Computed values

We ran WC on a neutral Ga-on-Al antisite (site 1 of 2) in InGa4Al2Sb7 [Cm] (42-atom cell) and found that its calculated gap between filled and empty levels is 0.000 eV.